Computed values

Q: What does DFT-r2SCAN give for substitutional Ge on the Al site paired with a vacant N site in w-aluminum nitride (charge state -2) (remark: such values missed their lab check)?
A: The initial-state N 1s core-level binding energy shift relative to the pristine crystal for an atom 2.0 Å from the defect center is -0.94 eV, the initial-state N 1s core-level binding energy shift relative to the pristine crystal for an atom 2.3 Å from the defect center is -1.94 eV, the initial-state N 1s core-level binding energy shift relative to the pristine crystal for an atom 2.6 Å from the defect center is -2.08 eV and the initial-state N 1s core-level binding energy shift relative to the pristine crystal for an atom 3.1 Å from the defect center is -1.21 eV.